DFT results

| Crystal | Symmetry | Method | Random phase approximation (RPA) bulk modulus B [GPa] |
|---|---|---|---|
| ZrTi2N3 | Immm | the RPA on the bulk modulus (on r2SCAN's orbitals) | 267 |
| Re$_{3}$Tc$_{5}$OsGe | Pm | the RPA on the bulk modulus (on r2SCAN's orbitals) | 333 |